Computed values

Compound & Space group & Theory & Result \\
\hline
Y2O2(CO3) & Cmcm & r2SCAN & electric field gradient (EFG) V_zz at yttrium nuclei -3.11 ×10²¹ V/m²; electric field gradient asymmetry η at the yttrium nucleus 0.56; electric field gradient (EFG) V_zz at carbon nuclei 2.93 ×10²¹ V/m²; electric field gradient asymmetry η at the carbon nucleus 0.19 \\
GaTi₆Sb₂ & P6̄2m & r2SCAN & electric field gradient (EFG) V_zz at gallium nuclei -5.23 ×10²¹ V/m²; electric field gradient asymmetry η at the gallium nucleus 0.00; Ga quadrupolar coupling constant C_Q (absolute value) 21.6 MHz; highest NQR transition frequency for Ga 10.8 MHz; electric field gradient (EFG) V_zz at antimony nuclei 5.43 ×10²¹ V/m²; electric field gradient asymmetry η at the antimony nucleus 0.00 \\
SnGa₃Cu₄Ca₂ & P4̄m2 & r2SCAN & electric field gradient (EFG) V_zz at calcium nuclei 0.71 ×10²¹ V/m²; electric field gradient asymmetry η at the calcium nucleus 0.36; Ca quadrupolar coupling constant C_Q (absolute value) 0.702 MHz; highest NQR transition frequency for Ca 0.148 MHz; electric field gradient (EFG) V_zz at tin nuclei -12.7 ×10²¹ V/m²; electric field gradient asymmetry η at the tin nucleus 0.00 \\
La2RhPtP2 & P-6m2 & r2SCAN & electric field gradient (EFG) V_zz at lanthanum nuclei -5.29 ×10²¹ V/m²; electric field gradient asymmetry η at the lanthanum nucleus 0.00; La quadrupolar coupling constant C_Q (absolute value) 26.3 MHz; highest NQR transition frequency for La 5.64 MHz; electric field gradient (EFG) V_zz at rhodium nuclei 13.0 ×10²¹ V/m²; electric field gradient asymmetry η at the rhodium nucleus 0.00 \\
Cu3TiTe2Se2 & Cmm2 & r2SCAN & electric field gradient (EFG) V_zz at titanium nuclei 0.24 ×10²¹ V/m²; electric field gradient asymmetry η at the titanium nucleus 0.79; Ti quadrupolar coupling constant C_Q (absolute value) 1.45 MHz; highest NQR transition frequency for Ti 0.290 MHz; electric field gradient (EFG) V_zz at tellurium nuclei 22.8 ×10²¹ V/m²; electric field gradient asymmetry η at the tellurium nucleus 0.96 \\
Ti₄Y₃CaO₁₂ & P1 & r²SCAN+U & electric field gradient (EFG) V_zz at calcium nuclei -2.81 ×10²¹ V/m²; electric field gradient asymmetry η at the calcium nucleus 0.17; Ca quadrupolar coupling constant C_Q (absolute value) 2.78 MHz; highest NQR transition frequency for Ca 0.593 MHz \\
PuMgCsF₆ & Imma & r²SCAN+U & electric field gradient (EFG) V_zz at cesium nuclei -5.97 ×10²¹ V/m²; electric field gradient asymmetry η at the cesium nucleus 0.66; Cs quadrupolar coupling constant C_Q (absolute value) 0.495 MHz; highest NQR transition frequency for Cs 0.101 MHz; electric field gradient (EFG) V_zz at magnesium nuclei 1.45 ×10²¹ V/m²; electric field gradient asymmetry η at the magnesium nucleus 0.40 \\
Sr3Au4Ga2 & C2/m & r2SCAN & electric field gradient (EFG) V_zz at gallium nuclei 6.75 ×10²¹ V/m²; electric field gradient asymmetry η at the gallium nucleus 0.29; Ga quadrupolar coupling constant C_Q (absolute value) 27.9 MHz; highest NQR transition frequency for Ga 14.1 MHz \\
Ag₂MgSc₃ & P4/mmm & r2SCAN & electric field gradient (EFG) V_zz at magnesium nuclei 0.11 ×10²¹ V/m²; electric field gradient asymmetry η at the magnesium nucleus 0.00; Mg quadrupolar coupling constant C_Q (absolute value) 0.521 MHz; highest NQR transition frequency for Mg 0.156 MHz; electric field gradient (EFG) V_zz at silver nuclei -1.22 ×10²¹ V/m²; electric field gradient asymmetry η at the silver nucleus 0.00 \\
Ru₂Ba₂Ge₂N & C2/m & r2SCAN & electric field gradient (EFG) V_zz at nitrogen nuclei -2.80 ×10²¹ V/m²; electric field gradient asymmetry η at the nitrogen nucleus 0.48; N quadrupolar coupling constant C_Q (absolute value) 1.38 MHz; highest NQR transition frequency for N 1.20 MHz \\
C₁₃H₁₈N₄S & P1̄ & r²SCAN+rVV10 & electric field gradient (EFG) V_zz at sulfur nuclei 22.3 ×10²¹ V/m²; electric field gradient asymmetry η at the sulfur nucleus 0.57; S quadrupolar coupling constant C_Q (absolute value) 37.4 MHz; highest NQR transition frequency for S 19.7 MHz \\
Au₂AgLa & Pmmn & r2SCAN & electric field gradient (EFG) V_zz at lanthanum nuclei -0.69 ×10²¹ V/m²; electric field gradient asymmetry η at the lanthanum nucleus 0.64; La quadrupolar coupling constant C_Q (absolute value) 3.46 MHz; highest NQR transition frequency for La 0.709 MHz; electric field gradient (EFG) V_zz at silver nuclei 4.82 ×10²¹ V/m²; electric field gradient asymmetry η at the silver nucleus 0.99 \\
Mg₂CaSr₂ & P4/mbm & r2SCAN & electric field gradient (EFG) V_zz at strontium nuclei 2.19 ×10²¹ V/m²; electric field gradient asymmetry η at the strontium nucleus 0.24; Sr quadrupolar coupling constant C_Q (absolute value) 16.2 MHz; highest NQR transition frequency for Sr 2.68 MHz; electric field gradient (EFG) V_zz at calcium nuclei 1.19 ×10²¹ V/m²; electric field gradient asymmetry η at the calcium nucleus 0.00 \\
MgAg₂Cs₂Br₆ & R3̄m & r²SCAN+rVV10 & electric field gradient (EFG) V_zz at cesium nuclei 0.92 ×10²¹ V/m²; electric field gradient asymmetry η at the cesium nucleus 0.00; Cs quadrupolar coupling constant C_Q (absolute value) 0.077 MHz; highest NQR transition frequency for Cs 0.016 MHz; electric field gradient (EFG) V_zz at silver nuclei 17.7 ×10²¹ V/m²; electric field gradient asymmetry η at the silver nucleus 0.00 \\
Ga₁₆Rh₃Y₄ & P4/mmm & r2SCAN & electric field gradient (EFG) V_zz at yttrium nuclei 2.31 ×10²¹ V/m²; electric field gradient asymmetry η at the yttrium nucleus 0.61 \\
Al₃Ca₂ & Fdd2 & r2SCAN & electric field gradient (EFG) V_zz at calcium nuclei 0.71 ×10²¹ V/m²; electric field gradient asymmetry η at the calcium nucleus 0.98; Ca quadrupolar coupling constant C_Q (absolute value) 0.698 MHz; highest NQR transition frequency for Ca 0.134 MHz \\